amorphous InGaZnO4 (a-InGaZnO4), O atom (of a hydroxyl; neighbours Zn at 1.98 Å (which has 4 O), In at 2.32 Å (6 O), In at 2.37 Å (7 O); H at 0.990 Å; 0.99 Å from the defect) at interstitial H (charge -1; as a hydroxyl; nearest metals In at 2.6 Å, Zn at 2.6 Å, Ga at 2.7 Å, In at 2.7 Å and In at 2.7 Å) by LAK on r²SCAN geometries (remark: such values missed their lab check; a learned potential made the glass; metals trap two of the electrons, and in HSE06 such forms are almost never as stable as charge +1) -> NQCC C_Q for ¹⁷O -4.94 MHz, electric-field-gradient (EFG) asymmetry η 0.62
a-In–Ga–Zn–O with cation ratio In:Ga:Zn = 1:1:2, O atom (bonded to 2 In, 1 Ga and 1 Zn; 2.88 Å from the defect) at interstitial H (charge -1; as a hydroxyl; nearest metals Zn at 2.3 Å, Zn at 2.3 Å, Ga at 2.5 Å, Ga at 2.8 Å and In at 3.0 Å) by HSE06 on r²SCAN geometries (remark: such values missed their lab check; a learned potential made the glass; metals trap two of the electrons, and in HSE06 such forms are almost never as stable as charge +1) -> NQCC C_Q for ¹⁷O 3.46 MHz
a-In–Ga–Zn–O with cation ratio In:Ga:Zn = 1:3:6, O atom (bonded to 1 Ga and 2 Zn; 2.99 Å from the defect) at an O vacancy (charge 0; the missing O was bonded to 1 Ga and 3 Zn; nearest metals Ga at 1.6 Å, Zn at 1.6 Å, Zn at 1.9 Å, Zn at 2.5 Å and Zn at 3.3 Å) by LAK on r²SCAN geometries (remark: such values missed their lab check; a learned potential made the glass) -> NQCC C_Q for ¹⁷O 5.28 MHz
a-In–Ga–Zn–O with cation ratio In:Ga:Zn = 4:2:3, O atom (bonded to 1 Ga and 2 Zn; 3.98 Å from the defect) at interstitial H (charge -1; as a hydroxyl; nearest metals Zn at 2.5 Å, Zn at 2.5 Å, In at 2.6 Å, In at 2.9 Å and In at 3.0 Å) by HSE06 on r²SCAN geometries (remark: such values missed their lab check; a learned potential made the glass; it may ionize in a larger cell; metals trap two of the electrons, and in HSE06 such forms are almost never as stable as charge +1) -> NQCC C_Q for ¹⁷O 5.10 MHz